Q: What does r²SCAN give for Cu solute at the Σ5(210)[001] STGB in bcc Mo (solute coverage of one atom per 0.89 nm²) (remark: only its sign was checked against measurements)?
A: The solute-induced change in the work of separation per solute atom in the Rice-Wang model, lowest-energy site on either fracture surface (negative = embrittling) is -0.71 eV and the W_sep(segregated) − W_sep(clean), solute at the lowest-energy site on either fracture surface is -0.13 J m⁻².

Q: What does GGA-PBEsol give for Sb substituting for Si at the coincidence interface of tetragonal MoSi2(110) with Ti-terminated TiN(111) (one solute atom per 0.71 nm², matched at 4:9 surface cells, rotated by 0.1°, TiN strained by 0.9% and 0.6%) (remark: the same calculation in r2SCAN missed its lab check; an idealized interface, with no sites tried inside the TiN; the conductor would break within itself first)?
A: The Rice-Wang ΔW_sep per solute, solute retained on the cleaved MoSi2 surface (< 0 embrittling) is -1.73 eV.

Q: What does r²SCAN give for B at the Σ3 (112)[1-10] symmetric tilt grain boundary in fcc Cu (one solute atom per 0.63 nm²) (remark: only its sign was checked against measurements)?
A: The solute-induced change in the work of separation per solute atom in the Rice-Wang model, lowest-energy site on either fracture surface (negative = embrittling) is 0.29 eV and the W_sep(segregated) − W_sep(clean), solute at the lowest-energy site on either fracture surface is 0.07 J m⁻².

Q: What does GGA-PBEsol give for P at an Al site of the [001] Σ5 (310) symmetric tilt grain boundary in θ-CuAl2 (solute coverage of one atom per 0.91 nm²) (remark: not checked against measurements)?
A: The solute-induced change in the work of separation per solute atom in the Rice-Wang model, lowest-energy site on either fracture surface (negative = embrittling) is -0.42 eV.